crystal	symmetry	system	functional	remark	result
Ni2AgCuSn4	P2/m	-	PET-OMat-S (machine-learned potential)	-	volume 19.3 Å³ per atom
Pt6SbAs	P4/nmm, tetragonal	periodic 2/2 multilayer	DFT-PBE	-	density 16.93 g/cm3; average nearest-neighbor distance 2.753 Å; unit-cell parameter a 3.959 Å; length of lattice vector c 17.11 Å; average distance from Sb to its 12 nearest neighbors 2.905 Å; average distance from As to its 12 nearest neighbors 2.878 Å
Hf2N	P42/mnm	-	DFT (LDA)	doubtful: it includes the strain energy of another functional's geometry	formation enthalpy -1.55 eV per atom
MoWS3Se	P3m1, trigonal	periodic 1/1 multilayer	PBE+D3(BJ)	-	calculated band gap 0.76 eV
PdNiSiGe	P21, monoclinic	periodic 2/2 multilayer	MACE-MPA-0 (machine-learned potential)	-	bulk modulus B_0 136 GPa
As2SSeI2	Pmn21	-	PBE+D3(BJ)	-	density 5.243 g/cm3; average nearest-neighbor distance 2.568 Å; unit-cell parameter a 3.870 Å; length of lattice vector b 8.412 Å; length of lattice vector c 10.01 Å; average distance from As to its 3 nearest neighbors 2.520 Å
Ta2AsP	Imm2	-	SevenNet-0 (machine-learned potential)	-	bulk modulus B_0 176 GPa
PtSe2	-	ultrathin sheet, bilayer, 0° twist, Se atop Pt	PBE+D3(BJ)	-	electron affinity χ 4.50 eV
PbSnSSe	Pmm2, orthorhombic	-	DFT-PBE	-	highest Γ-point phonon frequency of the simulation cell 150.2 1/cm
In2Ga2Sb3P	P-42m, tetragonal	periodic 2/2 multilayer	PET-OMAD-S (machine-learned potential)	-	Debye temperature (elastic) 221.1 K
CdHgSSe	R3m	-	DFT-PBEsol	doubtful: it includes the strain energy of another functional's geometry	formation enthalpy -0.36 eV per atom
rock-salt TiN	Fm-3m	-	LAK	-	density of electronic states g(E) within roughly 0.4 eV on either side of the Fermi level 0.424 states/eV per atom